First-principles data

Crystal	System	Method	Remark	Result
amorphous Si3N4 with 4.3 NH2 and 4.3 NH per nm²	imidazole adsorbed, 1.16 nm² cell	transition-state theory on rev-vdW-DF2//r²SCAN+rVV10	not checked against measurements; one patch of a glass that a learned potential made; the slab has a lower form	Arrhenius desorption activation energy of the intact molecule at 250 °C 0.78 eV; log10 of the rate coefficient for molecular desorption in s⁻¹ at 150 °C 7.8; log10 of the rate coefficient for molecular desorption in s⁻¹ at 250 °C 9.6; log10 of the rate coefficient for molecular desorption in s⁻¹ at 350 °C 10.8; log10 of the rate coefficient for molecular desorption in s⁻¹ at 450 °C 11.6
gaseous Si(OH)(OtBu)3	name: tris(tert-butoxy)(hydroxy)silane	ωB97X-D3(BJ)	-	zero-point energy E_ZP 10.832 eV